Calculations on B on In's site at the intrinsic stacking fault on (111) in InAs (space group F-43m) (charge 0) with r2SCAN (VASP) (remark: not checked against measurements) yield a segregation energy (on the site nearest the fault plane, negative if bound) of 0.036 eV and a segregation energy (on the lowest site near the fault, negative if bound) of -0.015 eV. Calculations on the reaction [C5H4N]* + HfCp2Me2 → Me* + [C5H4N]Hf(C5H5)2Me* (HfCp2Me2 = bis(cyclopentadienyl)dimethylhafnium) at a full inhibitor layer of pyridine (bound by pyridine → C5H4N* + ½ H2; 4.7 per nm²) on bare W(110) (1.48 nm² cell) with rev-vdW-DF2//r2SCAN+rVV10 (remark: not checked against measurements; a higher saddle may lie on the way; from a constrained structure, not a true saddle) yield a transition-state energy (relative to the separated reactants) of 2.06 eV and an activation barrier (from the adsorbed state) of 2.64 eV. Calculations on Ba interstitial in a-InGaZnO₄ (for q = +2, averaged over cells with only the lowest-energy site of each counted) with r2SCAN (remark: a learned potential made the glass) yield a Bader charge of Ba of 1.60 e and a net spin moment of 0 μB. With PBEsol, we obtain for a Zn interstitial (Znᵢ) in zinc-blende SiGe (space group F-43m) (alloy with ordered site occupancies, in the most stable geometry found along its diffusion pathway) (remark: not checked against measurements) an isotropic principal value of the elastic dipole (positive if it expands the crystal) (charge 0) of 6.4 eV. With r2SCAN+rVV10 on rescaled r2SCAN geometries, we obtain for interstitial C in Ni3Si (space group Pm-3m) (most stable site, C next to 6 Ni, C taken from CH4 with release of H2) (remark: not checked against measurements) a solution energy (without zero-point energy) of 2.81 eV and a solution energy (with zero-point energy from r2SCAN) of 2.28 eV. Calculations on an Ir interstitial (Irᵢ) in monoclinic HfO₂ (space group P2₁/c) (charge +3, atom: Ir with 6 O at 2.03 to 2.17 Å and 2 Hf at 2.60 Å, part of the defect) with PBEsol ΔSCF on r2SCAN geometries (remark: such values missed their lab check, which had only other elements; the frozen core may make Ir's shifts too large) yield a core-level Ir 4f binding-energy shift (relative to Ir on Hf's site at charge -1) of 2.01 eV. Calculations on the aqueous equilibrium [B(OH)4]⁻ + C4H6O6 ⇌ [B(C4H4O6)(OH)2]⁻ + 2 H2O (ligand, in any protonation state: L-tartrate) with LC-ωPBE-D3(BJ)/SMD//B3LYP-D4 with no outer waters (remark: not checked against measurements, and ωB97M-V/SMD's mean absolute error on binding constants is 8.1 log units) yield a log10 of the equilibrium constant at 25 °C of 11.4. With r2SCAN+rVV10, we obtain for the reaction O-SiH3* + H2O → O-SiH2(OH)* + H2 (co-reactant's ligand exchange; following O-H* + SiH3(NiPr2) → O-SiH3* + HNiPr2; the grafted Si is bonded to one O of the surface) on amorphous SiO₂ with 4.1 OH/nm² (lateral cell area of 1.45 nm²) (remark: one patch of a glass that a learned potential made) a Si-O distance at the transition state (a bond that the reaction forms) of 1.77 Å, a H-O distance at the transition state (a bond that the reaction forms) of 1.39 Å, a H-H distance at the transition state (a bond that the reaction forms) of 1.02 Å, a O-H distance at the transition state (a bond that the reaction breaks, shorter of two) of 1.06 Å, a O-H distance at the transition state (a bond that the reaction breaks, longer of two) of 1.19 Å and a Si-H distance at the transition state (a bond that the reaction breaks) of 1.73 Å.